DFT results

At the ωB97M-V/C-PCM//B3LYP-D4 level, the splitting of Ge(OH)$_3$-OSiH$_3$ (model cluster for the oxide of SiGe) at its Ge–O bond with HF$_2$⁻ as the etchant in aqueous medium (no further explicit waters, etchant at 1 mol/L, associative path) (remark: this method missed its lab check; the change with temperature is unreliable; with so few waters the barrier may be far off) shows a log10 of the Eyring rate constant per bond (s⁻¹) at 80 °C and 1 M etchant of 8.4. At the PBE0-D3(BJ)/SMD//B3LYP-D4 level, In-As scission by HOAc (aqueous, InAs modeled as the cluster In(OH)$_2$(H$_2$O)-AsH$_2$) (3 added explicit waters, c(etchant) = 1 mol/L, via initial addition of the new group to the metal) (remark: this method missed its lab check; the change with temperature is unreliable; the metal has fewer neighbors than in many solids, so may react far more easily than its film; the metal may hold too few waters; ωB97M-V's barriers on metals are below measured ones) shows a log10 of the Eyring rate constant per bond (s⁻¹) at 80 °C and 1 M etchant of -1.1.